Computed values

At the DFT-r2SCAN level, TiP-type MoC (external pressure of 8 GPa) shows an electronic DOS in a window of about ±0.2 eV centered on the Fermi energy of 0.328 states/eV per atom.

According to DFT (LDA), Al3 P2 Sb1 in P3m1 (uniaxial strain ∥ [11-20]: -0.8%) (remark: doubtful: the gap is so narrow that the bands may be crossed or inverted) has a calculated energy gap of 0.13 eV.

At the DFT-r2SCAN level, As1 Ga4 P3 in P3m1 (-0.5% isotropic strain within the (11-20) plane) shows a mean atomic volume of 20.7 Å^3/atom.

At the GW (G0W0@r²SCAN) level, Ba2AgO2F in R-3m shows a calculated min. direct gap of 4.082 eV.

At the DFT-PBEsol level, Ba3 Hf1 O9 Sn1 Ti1 in P3m1 shows a minimum optical phonon frequency ω_min at the Γ point (imaginary modes negative) of 89.38 cm⁻¹, an orientationally averaged electronic relative permittivity εr,∞ of 5.149, a directionally averaged long-wavelength refractive index of 2.269 and a signed birefringence (nε − nω) of -0.012.

According to DFT-HSE06, Co1 Pd2 Pt2 in I4mm (keeping the CoPt2Ni2 lattice) has a total magnetic moment per atom of 0.70 μ_B/atom.

At the TPSS level, K2 Nb1 O6 Ru1 in Fm-3m (remark: doubtful: a missing or small moment may come from starting with too little spin, or none) shows a ΔHf of -1.86 eV/atom.

At the WC level, Cu2GaGe3 in P-4m2 shows a ΔHf of 0.02 eV/atom.